When Sr2Cu3NiAs4 (space group P-4m2) is calculated with BEEF-vdW, the density of states N(E) averaged over approximately E_F ± 0.4 eV is 0.425 states/eV per atom.